Q: What does PBE0-D3(BJ)//ωB97X-D3(BJ) give for the gas-phase dissociation TiH2F2 → TiHF2 + H (remark: not checked against measurements)?
A: The bond dissociation energy at 0 K is 2.27 eV.

Task: estimate the r²SCAN+rVV10 on rev-vdW-DF2 geometries result for an ordered monolayer of the amine C18H39N (R-NH2 → RNH2*, R = octadecyl) on clean (101) facet of anatase-phase TiO₂ (molecules packed at 2.58 per nm², 1 to a cell) (remark: not checked against measurements).
Answer: reaction energy per molecule (from the uncoated surface and the gas, negative if favourable) -2.82 eV

Task: estimate the r²SCAN with semicore states result for a Zn atom (bonded to 4 O at 1.94 to 2.06 Å) in amorphous indium gallium zinc oxide with an atomic ratio of In:Ga:Zn = 3:1:2 (sample 7, generated by quenching, no defect introduced) (remark: such values missed their lab check; a learned potential made the glass).
Answer: quadrupole coupling C_Q of ⁶⁷Zn 14.8 MHz

Task: estimate the HSE06 (partly with r²SCAN force constants) + T-matrix and Boltzmann transport result for a Sb_{Ga} center in zinc-blende gallium arsenide (q = +2, no scattering by free electrons or holes) (remark: the same calculation in r2SCAN missed its lab check on dopants that give free carriers; the defect's scattering is probably a little low; the change in the bonds probably reaches beyond the atoms calculated; from a small supercell, whose images affect the defect strongly).
Answer: lattice thermal conductivity at 300 K (1e17 defects/cm³) 46.2 W/(m K), lattice thermal conductivity at 300 K (1e18 defects/cm³) 46.0 W/(m K), lattice thermal conductivity at 300 K (1e19 defects/cm³) 44.6 W/(m K), lattice thermal conductivity at 300 K (1e20 defects/cm³) 35.6 W/(m K) and lattice thermal conductivity at 300 K (1e21 defects/cm³) 17.5 W/(m K)

Task: estimate the scalar-relativistic CCSD(T) result for the isolated neutral Be–Bi diatomic system (lowest potential curve found, separated-atom asymptote set to zero) (remark: not checked against measurements; lacks spin-orbit coupling, which matters here).
Answer: interaction energy (0.8 Å apart) 130.6 eV, interaction energy (0.9 Å apart) 83.58 eV, interaction energy (1 Å apart) 54.91 eV, interaction energy (1.1 Å apart) 36.91 eV, interaction energy (1.2 Å apart) 25.20 eV and interaction energy (1.3 Å apart) 17.35 eV

Task: estimate the harmonic transition-state theory on RPBE//rev-vdW-DF2 result for the reaction COOH* → COH* + O* on Ru(10-11).
Answer: log10 of the forward rate constant in s⁻¹ (200 °C) 5.9, log10 of the forward rate constant in s⁻¹ (300 °C) 7.1, log10 of the forward rate constant in s⁻¹ (400 °C) 8.1 and log10 of the backward rate constant in s⁻¹ (300 °C, per site at unit coverages) -2.3

Task: estimate the r²SCAN ΔSCF on r²SCAN+rVV10 geometries result for an F atom (bonded to 3 Mo of the surface) of reacted CF2 (split into CF (on Mo) and F (on Mo)) on clean Mo(110) (at a coverage of 0.89/nm²) (remark: its lab check passed, but had no case like this; other products may be lower).
Answer: core-level F 1s binding energy (from the Fermi level, calibrated to one measured line) 684.64 eV

Q: What does CCSD(T)//ωB97X-D3(BJ) give for the separation of gas-phase Au(C₂H₄) into neutral Au and C₂H₄ fragments (remark: not checked against measurements)?
A: The bond dissociation energy at 0 K is 0.51 eV.